Calculated properties

SevenNet-0+D3(BJ) (machine-learned potential) run on BaMgS2O8 (space group R-3, rhombohedral) finished: V/N = 12.8 Å³ per atom
PET-OMat-S (machine-learned potential) run on Ga2AlP2As (space group I-4m2, tetragonal), 3 GPa finished: V/N = 21.0 Å³ per atom
PET-MAD-S 1.6 (machine-learned potential) run on Ta3In (space group P4/mmm, tetragonal), biaxially strained by +2.4% in the (100) plane finished: V/N = 19.0 Å³ per atom
OFR2 run on Ca3AuAl3Si2 (space group P-62m, hexagonal) finished: V/N = 20.0 Å³ per atom
vdW-DF3-opt1 run on Mg3CdS3Se (space group Cm) finished: V/N = 23.9 Å³ per atom
AM05 run on Ti3VC3N (space group Amm2, orthorhombic) finished: V/N = 9.4 Å³ per atom
HISS run on Rh2Cu3 (space group I4/mmm, tetragonal) (remark: doubtful) finished: V/N = 13.0 Å³ per atom
MACE-MPA-0 (machine-learned potential) run on Sc2Au3Cu (space group P4mm) finished: V/N = 18.0 Å³ per atom